Calculated properties

formula	symmetry	system	theory	result
La6AgSb5	C2/m	compare: mixture	RPBE	volume V from the Hammer–Hansen–Nørskov functional (RPBE) 35.80 Å³/atom; formation energy computed using the RPBE functional -1.086 eV atom⁻¹
BaSc12S14	P4/mmm	-	r2SCAN	surface energy of the most stable facet and termination 0.47 J/m^2; work function ϕ of the energetically favoured termination of the easiest-to-form crystal face 2.35 eV